First-principles data

Within mBEEF, a neutral Te vacancy in Zr3Te2 in I4/mmm (25-atom cell, Zr-rich) (remark: doubtful: it includes the strain energy of another functional's geometry) is found to have a defect formation energy of 1.15 eV.
Within HSE06+D3(BJ), Sb4SeTe5 in P2/m is found to have a calculated band gap of 0.30 eV.
Ti2Pt(100) surface in #139 (thickness t = 7.8 Å) was studied in DFT-PBEsol, where its work function equals 3.82 eV.
Co2PtNi3 in R-3m was studied in PET-OMat-S (machine-learned potential), where its energy of formation equals -0.04 eV/atom.
Within DFT-r2SCAN, TaZn in P4/nmm is found to have a density of states within about 0.4 eV of the Fermi level of 0.751 states/eV per atom.
Nb substituting for Ti in Ti2TaCo3 in P4/mmm (1 in 8) was studied in PET-OMat-S (machine-learned potential), where its substitution energy equals 0.92 eV.
A Ta atom occupying a Nb lattice site (Ta_Nb) in TiNb2Mo3 in #123 (1-in-8 replacement) was studied in BEEF-vdW, where its density of states within about 0.4 eV of the Fermi level equals 1.096 states/eV per atom.
NaCuBrI(11-20) surface in #156 (thickness t = 10.8 Å) was studied in HISS, where its calculated smallest direct gap equals 3.797 eV.
An Al atom occupying a Cd lattice site (Al_Cd) (site 3 of 3) in ordered Cd0.375Hg0.125Zn0.5S in #6 (1-in-6 replacement) was studied in DFT (LDA) (remark: doubtful: it includes the strain energy of another functional's geometry), where its substitution energy equals -0.63 eV.
HfPdSb(010) surface in #62 (thickness t = 6.5 Å) was studied in DFT-HSE06 (remark: doubtful: it includes the strain energy of another functional's geometry), where its surface energy equals 1.16 J/m2.
Within DFT-HSE06, a neutral N interstitial defect (N_i) in ZrPS in #12 (30-atom supercell, elemental reference states) (remark: doubtful: it includes the strain energy of another functional's geometry) is found to have a defect formation energy of 0.31 eV.
A Re atom occupying a Cd lattice site (Re_Cd) in CdAs2 in #98 (1-in-8 replacement) was studied in DFT-r2SCAN, where its substitution energy equals 3.61 eV.
Sc3Co2Pd in #123 was studied in DFT-r2SCAN, where its lattice constant a equals 3.195 Å and its lattice constant c equals 9.601 Å.
Within DFT-PBEsol, Sb substituting for Mg in Mg2TeO5 in C2/c (1 in 12) is found to have a net spin moment of the cell of 1 μB and a largest spin moment on one atom of 0.171 μB.
Within MACE-MPA-0 (machine-learned potential), Co2Pt2Ni3 in #12 is found to have a volume of 12.7 Å³/atom.
Within B3LYP, Cs2SrCdAs2 in P-4m2 is found to have a calculated band gap of 1.41 eV.